First-principles data

1. wurtzite AlN in P63mc, Mg on Al's site next to Zn on Al's site, charge -1, spin 1/2, about Cs symmetry, nucleus: Al with 4 N at 1.85 to 1.91 Å, 2.97 Å from the atom with the most spin: r2SCAN on HSE06 geometries (remark: the isotropic part lacks core polarization) ²⁷Al Fermi contact coupling A_iso 2.30 MHz, ²⁷Al anisotropic hyperfine constant b (A∥ = a + 2b) 0.32 MHz
2. α-Al₂O₃, nearest-neighbor V_{O}–Ga_{Al} pair, charge -1, spin 1/2, about C1 symmetry, nucleus: Al with 5 O at 1.79 to 2.09 Å, 2.51 Å from the atom with the most spin: HSE06 (remark: the isotropic part lacks core polarization) ²⁷Al Fermi contact coupling A_iso 292 MHz, ²⁷Al anisotropic hyperfine constant b (A∥ = a + 2b) 15.3 MHz